Simulation summary

HgGaTeI, Cd_Ga in a sheet, 1-in-9 replacement
functional: SCAN+rVV10
remark: doubtful
conduction band minimum below the vacuum level: 5.21 eV